Calculated properties

alpha-Al2O3 in R-3c, interstitial Ni, in the lowest form on its migration path / DFT-r2SCAN (remark: not checked against measurements) / lowest principal value of the force dipole tensor at defect charge q = 0 (positive when it dilates the crystal) 16.8 eV / second-largest principal component of the elastic dipole tensor for charge state 0 (positive if the defect expands the lattice) 18.5 eV / P_1 in the 0 charge state (elastic dipole principal values ordered P_1 ≥ P_2 ≥ P_3, positive for dilatation of the crystal) 24.6 eV